Calculated properties

B2GP-PLYP-D3(BJ)//ωB97X-D3(BJ) gives the gas-phase ion-pair formation e⁻ + ZnEt(OH) → Zn(OH)⁻ + C2H5⁺ + e⁻ (remark: not checked against measurements) a thermochemical threshold energy at 0 K of 9.50 eV.
PBE0-D3(BJ)//ωB97X-D3(BJ) gives the gas-phase dissociative electron attachment e⁻ + Zr(NH2)2(NMe2) → Zr(NH2)(NMe2) + NH2⁻ (remark: not checked against measurements; a ground state's spin is unsure) a thermochemical threshold energy at 0 K of 3.90 eV.
B2GP-PLYP-D3(BJ)//ωB97X-D3(BJ) predicts that dissociative ionization of gas-phase IrClBr₃ by electron impact to give IrClBr₂⁺ + Br + 2e⁻ (remark: not checked against measurements; a ground state's spin is unsure) has a thermochemical threshold energy at 0 K of 11.04 eV.
r²SCAN-D4//ωB97X-D3(BJ) predicts that dissociative electron attachment to gas-phase AsOCl₃ yielding O⁻ and AsCl₃ (remark: not checked against measurements) has a thermochemical threshold energy at 0 K of 1.58 eV.
ωB97M-V//ωB97X-D3(BJ) gives the gas-phase ion-pair formation e⁻ + GaMe(OtBu) → GaMe⁺ + OtBu⁻ + e⁻ (remark: not checked against measurements) a thermochemical threshold energy at 0 K of 8.35 eV.
r²SCAN-D4//ωB97X-D3(BJ) gives the gas-phase dissociative electron attachment e⁻ + WOCl4(NCMe) → WOCl3(NCMe)⁻ + Cl (NCMe: acetonitrile) (remark: not checked against measurements; a ground state's spin is unsure) a thermochemical threshold energy at 0 K of 0.97 eV.
B2GP-PLYP-D3(BJ)//ωB97X-D3(BJ) gives the gas-phase dissociative electron attachment e⁻ + Al(CH2Ph)Cl2 → AlCl2 + CH2Ph⁻ (remark: not checked against measurements) a thermochemical threshold energy at 0 K of 2.16 eV.
CCSD(T)//ωB97X-D3(BJ) predicts that dissociative ionization of gaseous BClI₂ into BI₂ + Cl⁺ + 2 e⁻ by electron impact (remark: not checked against measurements) has a thermochemical threshold energy at 0 K of 17.77 eV.
PBE0-D3(BJ)//ωB97X-D3(BJ) predicts that the gas-phase dissociative electron attachment e⁻ + SiMe3(StBu) → SiMe2(StBu)⁻ + CH3 (remark: not checked against measurements) has a thermochemical threshold energy at 0 K of 2.38 eV.
ωB97M-V//ωB97X-D3(BJ) gives dissociative ionization of gas-phase PCl₃ by electron impact to give PCl₂⁺ + Cl + 2e⁻ (remark: not checked against measurements) a thermochemical threshold energy at 0 K of 11.82 eV.
ωB97M-V//ωB97X-D3(BJ) predicts that the gas-phase dissociative ionization e⁻ + Hf(NMe2)3(OH) → Hf(NMe2)2(OH) + NMe2⁺ + 2 e⁻ (remark: not checked against measurements; a ground state's spin is unsure; the ion is taken intact, though it has a lower isomer) has a thermochemical threshold energy at 0 K of 12.94 eV.
ωB97M-V//ωB97X-D3(BJ) predicts that the gas-phase dissociative ionization e⁻ + YCl2(NEtMe) → YCl2 + NEtMe⁺ (rearranged) + 2 e⁻ (remark: not checked against measurements) has a thermochemical threshold energy at 0 K of 8.99 eV.